Calculated properties

Li4Ge (lithium germanide) (space group I4/m), Li interstitial by DFT-r2SCAN => Li–host binding energy for a single guest atom 0.05 eV, insertion voltage for a single Li atom 0.05 V, lattice volume expansion due to a single lithium interstitial 28.8 Å^3, ΔM_tot of the cell on adding one Li atom 0.00 μ_B